MoZn<sub>4</sub>Zr (F-43m, cubic), +1% biaxial strain in the (111) plane | r2SCAN | minimum optical phonon frequency ω<sub>min</sub> at the Γ point (imaginary modes negative): 99.99 cm⁻¹
Zn3Sn (R-3m) | PBEsol | minimum optical phonon frequency ω<sub>min</sub> at the Γ point (imaginary modes negative): 44.41 cm⁻¹
delafossite CoO<sub>2</sub>Pd (R-3m, rhombohedral), -0.75% uniaxial strain along [1-100] | PBEsol | minimum optical phonon frequency ω<sub>min</sub> at the Γ point (imaginary modes negative): 160.8 cm⁻¹
AsAu<sub>2</sub>InSe<sub>4</sub> (P1, triclinic) | PET-OMat-S+D3(BJ) (machine-learned potential) | minimum optical phonon frequency ω<sub>min</sub> at the Γ point (imaginary modes negative): 29.28 cm⁻¹